DFT-PBEsol predicts that Ga2 Y1 Zn1 (space group P4/nmm) has a ΔEf of -0.39 eV atom⁻¹.
PBEsol+DMFT gives Co1 Hf1 In1 Pd1 (space group P4/nmm) a largest persistent d-electron local moment in the paramagnet of 0.523 μB, a largest instantaneous d-shell magnetic moment of 1.464 μB and a QP mass enhancement of 1.725.
MS-PBEl gives Co3 Cu5 (space group P4mm) a magnetic moment of 0.67 μB/atom.
hybrid DFT (HSE06) gives ordered Mg₁.₅Zn₀.₅InPN₄ (space group P1) a calculated energy band gap of 3.17 eV.
hybrid DFT (HSE06) predicts that Fe3B (space group Pnma) has a density of electronic states g(E) within roughly 0.4 eV on either side of the Fermi level of 0.248 states/eV per atom, a DOS spin polarization near EF of -23.90 % and a maximum site-projected spin moment of 2.923 μB.
rVV10 gives Xe (space group Im3̄m) (at p = 0.5 GPa) a median optical excitation energy of 9.438 eV.
DFT (r2SCAN) gives ordered PbHgS₀.₅Se₁.₅ (space group R3m) a cell volume per atom of 32.9 Å3/atom.
GFN1-xTB (tight binding) gives ordered W₀.₅Mo₀.₅S₀.₅Se₁.₅ (space group Pm) (+0.8% strain applied along the [010] axis) (remark: doubtful: it relaxed to a cell whose proportions differ from the given one's by over 8%) a cell volume per atom of 18.9 Å3/atom.